Computed values

r2SCANh predicts that iron vanadate (P-1) has a net spin moment of 0.0 μ_B/atom.

hybrid DFT (HSE06) gives Cs$_2$GaAlTi$_2$O$_8$ (P2$_1$) a calculated direct gap E$_g$^dir of 6.11 eV and a calculated E$_{gap}$ with SO coupling of 6.08 eV.

r2SCAN+rVV10 predicts that the Ba$_2$Y$_3$Te$_6$ (10-1) surface (C2/m) has a WF of 3.0 eV.

DFT (r2SCAN) gives Mg$_4$Ti$_{15}$ReN$_{20}$ (P4/m) a ΔE$_f$ of -1.7 eV per atom.

DFT (r2SCAN) predicts that NaLa$_3$CdO$_6$ (R-3c) has a ΔE$_f$ of -2.9 eV per atom.

DFT (r2SCAN) predicts that Tm$_3$AlO$_6$ (Cmc2$_1$) (remark: 4f moments left out) has a net spin moment of 0.0 μ_B/atom.

r2SCAN+U+rVV10 predicts that V2(BF4)F6 (P1) has a shear modulus G of 8 GPa and a modulus of elasticity of 21 GPa.

r2SCAN+rVV10 predicts that LuBiO$_4$ (P4/nbm) has a ΔE$_f$ of -2.3 eV per atom.

hybrid DFT (HSE06) gives Hf$_7$O$_8$N$_4$ (P-1) a calculated direct gap E$_g$^dir of 4.05 eV.

DFT (r2SCAN) gives the magnesium tantalate (10-11) surface (P-31m) a surface energy σ of 0.8 J/m².

r2SCAN+U predicts that Mn$_2$ScSbO$_6$ (C2/c) has a net spin moment of 0.0 μ_B/atom.

r2SCAN+rVV10 gives KHTe$_2$O$_6$F$_2$ (P-1) a ΔE$_f$ of -1.5 eV per atom.

HSEsol predicts that Mg6Zn7GaTe7Se7 (R3) has a ΔE$_f$ of -0.9 eV per atom.

r2SCAN+U+rVV10 predicts that nickel metavanadate (C2/m) has a maximum local moment m$_{max}$ of 1.68 μB, a saturation magnetization of 0.00 T and a lowest energy among non-FM spin configurations, referenced to FM of -1 meV per magnetic atom.

hybrid DFT (HSE06) gives ReTeS (F-43m) a calculated VBM–CBM gap of 0.6 eV.

DFT (r2SCAN) predicts that CsPd$_2$GeAs (P2$_1$/m) has a ρ of 6.09 g/cm^3, an E$_{hull}$ (compound itself excluded from the hull) of 63 meV atom⁻¹, an E$_{coh}$ of 3.63 eV per atom and a density of states at the Fermi energy of 0.31 per eV per atom.

DFT (PBEsol) predicts that the MoSi2-type TaNi$_2$ (112) surface (non-spin-polarized) has a WF of 3.9 eV.

r2SCAN+rVV10 predicts that the CaPdSn$_2$O$_6$ (021) surface (Cmmm) has a surface energy σ of 1.2 J/m².

DFT (r2SCAN) gives the La$_3$BC$_2$N (100) surface (Cmcm) a surface energy σ of 0.8 J/m².

DFT (r2SCAN) predicts that Sc3SiC (Cmcm) has an atomic volume of 17 Å³ per atom.

DFT (r2SCAN) gives the CoAl$_3$ (210) surface (Pnma) (non-spin-polarized) a WF of 4.1 eV.

DFT (PBEsol) predicts that Ru$_8$GeSi$_7$ (Pm-3m) has a compression modulus of 273 GPa.

r2SCAN+U predicts that Y$_3$Ni$_4$Sn$_{13}$ (Pm-3n) has a net spin moment of 0.0 μ_B/atom.

DFT (r2SCAN) gives TiTaN$_2$ (P6$_3$/mmc) an atomic volume of 10 Å³ per atom.

DFT (r2SCAN) gives CaHgSe$_2$ (Pnnm) a shear modulus G of 18 GPa and a modulus of elasticity of 45 GPa.

r2SCAN+rVV10 predicts that the B$_5$AsP$_4$ (401) surface (C222$_1$) has a surface energy σ of 2.3 J/m².

DFT (r2SCAN) gives the neutral N vacancy (V$_{\mathrm{N}}$) in Ba$_2$Mg$_2$Zn$_2$B$_3$As$_4$N$_3$ (P321) (N-rich) an E$_{form}$ of 7.8 eV.

DFT (r2SCAN) predicts that the CoNi$_2$B$_3$ (131) surface (Cmcm) has a r2SCAN energy change on adsorption of NH$_3$ without dissociation of -1.06 eV.

r2SCAN+rVV10 predicts that the B$_2$SO$_6$ (110) surface (P2$_1$/c) has a surface energy σ of 0.3 J/m².

DFT (r2SCAN) predicts that BeSi$_2$C$_2$ (P3m1) has a ΔE$_f$ of 0.0 eV per atom.

DFT (r2SCAN) predicts that Li$_2$Cu$_2$Mg$_2$PH$_4$Cl$_9$ (P1) has a ΔE$_f$ of -1.2 eV per atom.

DFT (r2SCAN) gives the CsNaSiAs$_2$ (001) surface (Fddd) a surface energy σ of 0.2 J/m².